Computed values

According to r²SCAN, LaMgCu in P-62m, No. 189 has a bulk modulus of 50 GPa.
At the r²SCAN level, OsO2 in Pa-3, No. 205 shows a bulk modulus of 341 GPa.
According to r²SCAN, Na2Ti15N18 in P-31m has a bulk modulus of 180 GPa.
At the r²SCAN level, SrSc34O5N30 in I4/m, No. 87 shows a bulk modulus of 205 GPa.
According to r²SCAN, Tl2Ga4O9 in P3c1 has a bulk modulus of 184 GPa.
At the r²SCAN level, SrB2S4 in Cccm, No. 66 shows a bulk modulus of 48 GPa.
According to r2SCAN+rVV10, AcSi2 in I41/amd, No. 141 has a bulk modulus of 77 GPa.
According to r²SCAN, La7O7(O2)4 in Cm, No. 8 has a bulk modulus of 104 GPa.
At the r²SCAN level, TiV2C2 in R-3m, No. 166 shows a bulk modulus of 237 GPa.
At the r2SCAN+rVV10 level, Cu2InBS4 in I-4, No. 82 shows a bulk modulus of 96 GPa.
At the r²SCAN level, Ba3PO2N2H in Pnma, No. 62 shows a bulk modulus of 70 GPa.
According to r²SCAN, CaY2O4 in Fd-3m has a bulk modulus of 120 GPa.
According to GGA-PBEsol, Zr4Ru7Si2Sb2 in Cmm2, No. 35 has a bulk modulus of 209 GPa.
According to r2SCAN+D4, Y6GeTe5 in P-3m1, No. 164 has a bulk modulus of 66 GPa.
According to r²SCAN, Ga3Zr8Si5Te8 in P-4m2, No. 115 has a bulk modulus of 41 GPa.
At the r²SCAN level, BaNdAlO4 in P212121 shows a bulk modulus of 120 GPa.
According to r²SCAN, Hf3GaC in Cmcm, No. 63 has a bulk modulus of 157 GPa.
According to r²SCAN, CuNbO3 in P-1 has a bulk modulus of 75 GPa.
At the r²SCAN level, Nb6Ni16Si7 in Fm-3m shows a bulk modulus of 237 GPa.
At the r2SCAN+rVV10 level, Ag2AlF5 in Immm, No. 71 shows a bulk modulus of 82 GPa.
At the r²SCAN level, YB3O6 in Ibam, No. 72 shows a bulk modulus of 155 GPa.
According to r²SCAN, MnNi3Sn2 in P-3m1, No. 164 has a bulk modulus of 140 GPa.
At the r²SCAN level, NiPb in P4/nmm, No. 129 shows a bulk modulus of 56 GPa.
At the r²SCAN level, Ir4Zn2GaSi in R-3m, No. 166 shows a bulk modulus of 257 GPa.
At the r²SCAN level, MgPt2Te2 in R-3m shows a bulk modulus of 95 GPa.
According to r2SCAN+rVV10, LiVSi2N4 in P63/mmc has a bulk modulus of 187 GPa.
At the r2SCAN+rVV10 level, Sr11InSb9 in Iba2, No. 45 shows a bulk modulus of 35 GPa.
According to r²SCAN, Pt3GeO8 in C2/m, No. 12 has a bulk modulus of 240 GPa.
According to r2SCAN+rVV10, LiInSe2 in P-4m2, No. 115 has a bulk modulus of 38 GPa.
At the r²SCAN level, VSbO5 in P212121, No. 19 shows a bulk modulus of 55 GPa.
According to r²SCAN, Mg3PN in Pnma, No. 62 has a bulk modulus of 96 GPa.
According to r²SCAN, RhBO3 in P-62c, No. 190 has a bulk modulus of 178 GPa.